interstitial O₂ in a-InGaZnO with In:Ga:Zn = 2:3:1 was studied in DD-PBE0 (remark: a learned potential made the glass; not checked against measurements, and a related check on crystals missed), where its standard deviation over sites beside voids of the effective correlation energy U equals 0.39 eV.

Within rev-vdW-DF2//r2SCAN+rVV10, tricarbonyl(trimethylenemethane)ruthenium adsorbed on a full inhibitor layer of pivalic acid (bound by tBuCOOH → C5H9O2* + ½ H2; 3.9 per nm²) on bare TiN(100) (1.78 nm² cell) (remark: not checked against measurements; its electronic state is in doubt; the reference layer relaxed to a lower form) is found to have a molecular adsorption energy (negative if bound) of -0.31 eV.

The etch step (*Ge)2(*SiH)GeH + H2O(g) → (*Ge)(*SiH)GeH(OH) + *GeH (H2O breaking the Ge-Ge back bond) on Si₀.₅Ge₀.₅(100)-(2×1) with one H per dimer atom (periodic surface cell, 1.22 nm² in area) was studied in r2SCAN+rVV10 (remark: one random arrangement of the alloy), where its ZPVE correction to the activation barrier from the adsorbed state equals -0.10 eV, its ZPE correction to ETS (referenced to separated reactants) equals -0.05 eV, its zero-point energy contribution to the adsorption energy prior to reaction equals 0.05 eV and its ΔZPE of reaction (separated reactants → product) equals -0.01 eV.

Within r2SCAN with HSE06 band edges, the point defect Zn_Ti in rutile TiO₂ (each chemical potential set to the energy per atom of the pure element) (remark: not checked against measurements) is found to have a formation energy ΔEf with the Fermi level at the center of the bandgap of 6.35 eV and a favored charge state for the Fermi level at the gap center of -2 e.